Simulation summary

- Ti(SO3)2 [P21/c]: r²SCAN+U elastic constant (C46) 41.9 GPa
- Y6Ni2Sb [Immm]: r2SCAN meta-GGA calculated band gap 0.00 eV
- tetragonal Y4ScZn5 [P4/mmm]: r2SCAN meta-GGA states at the Fermi level 0.90 per eV per atom
- triclinic ordered Ba2SiTe2.5Se1.5 [P1]: HSE06 hybrid DFT calculated least direct gap 2.18 eV, calculated band gap with spin-orbit coupling 2.02 eV, calculated least direct gap with spin-orbit coupling 2.03 eV
- ScIr4Zn8 [I4/mmm]: r2SCAN meta-GGA colour CIELAB (L*) 68, colour CIELAB (a*) 9, colour CIELAB (b*) -4, colour CIELAB (C*) 10
- orthorhombic ZrGa2 [Imma]: r2SCAN meta-GGA (remark: metallic, and in good metals electrons carry most of the heat) bulk over shear modulus 1.56, longitudinal sound speed 5.49 km/s, transverse sound speed 3.23 km/s, mean sound speed 3.58 km/s, Debye temperature 411 K, minimum lattice thermal conductivity 0.99 W/(m K)
- trigonal Rb3Li2PuF9 [P-3m1]: r²SCAN shifted to the HSE06 gap onset of direct absorption at 1 per μm 5.59 eV, calculated onset above band gap 1.59 eV, onset of direct absorption at 10 per μm 7.67 eV, direct absorption at 589 nm 0.00 per μm, efficiency of an ideal solar cell 0.5 μm thick by direct absorption 0.0 %
- YIr2AlB [Cmcm]: r2SCAN meta-GGA states at the Fermi level per eV per atom of its element (Y 4d) 0.49, states at the Fermi level per eV per atom of its element (Ir 5d) 0.38, states at the Fermi level per eV per atom of its element (Al 3p) 0.30, states at the Fermi level per eV per atom of its element (B 2p) 0.22
- Ca2PdCu3Sb4 [P-4m2]: r2SCAN meta-GGA permittivity at 633 nm (ε1) 6.1, permittivity at 633 nm (ε2) 7.0
- orthorhombic Rb2CoO3 [Cmce]: r²SCAN+U shifted to the HSE06 gap refractive index at long wavelengths 1.90, electronic permittivity 3.61, refractive index at 589 nm 2.01, birefringence at long wavelengths 0.045, birefringence at 589 nm 0.052, Abbe number 8.7
- trigonal In7Ga2 [P-31m]: r2SCAN meta-GGA unscreened plasma energy of free electrons 8.69 eV, least unscreened plasma energy over polarisations 8.63 eV, lowest plasmon 11.39 eV, plasmonic quality −ε1/ε2 at 633 nm 0.73, sunlight absorbed by an opaque piece 15 %, daylight through a 10 nm film 11 %
- Y2Rh2Ga [Immm]: r2SCAN meta-GGA reflectance (450 nm) 45 %, reflectance (550 nm) 44 %, reflectance (633 nm) 51 %, reflectance (650 nm) 51 %
- monoclinic Y4CI5 [C2/m]: r²SCAN+rVV10 colour CIELAB (L*) 54, colour CIELAB (a*) 6, colour CIELAB (b*) 9, colour CIELAB (C*) 11
- rhombohedral BaNpCl6 [R-3]: HSE06 hybrid DFT calculated band gap 3.60 eV
- monoclinic CrTeSe [P21/m]: r²SCAN+rVV10 sizes of spin moments (with spin-orbit coupling, Cr) 2.75 μB, sizes of spin moments (with spin-orbit coupling, Te) 0.19 μB, sizes of spin moments (with spin-orbit coupling, Se) 0.18 μB, net spin moment (with spin-orbit coupling) 2.51 μB per formula unit
- TiVZn [P21/m]: r2SCAN meta-GGA mean Bader basin volume (Ti) 12.1 Å³, mean Bader basin volume (V) 15.3 Å³, mean Bader basin volume (Zn) 17.4 Å³